Calculated properties

With ωB97X-D3(BJ), we obtain for the reactant complex of the gas-phase reaction Mo(cyclo[CH2CHCHCHCHCHCH])(CO)2 + Si(OH)(NH2)3 → MoH(cyclo[CH2CHCHCHCHCHCH])(OSi(NH2)3)(CO)2 (singlet; second reactant: a molecular model of a silanol on nitride; surface modeled: silicon nitride) a Hirshfeld charge of the first reactant fragment of -0.14 e.